First-principles data

Within revTPSS, KHf4Nb2N9 (C2/m) is found to have a magnetization M of 0.00 μB/atom.
La3Al4 (Cmcm) was studied in r²SCAN, where its magnetization M equals 0.00 μB/atom.
Within r2SCAN+rVV10, Ca2AuN (Cmcm) is found to have a magnetization M of 0.00 μB/atom.
Ca2AgSi3 (Fmmm) was studied in r²SCAN, where its magnetization M equals 0.00 μB/atom.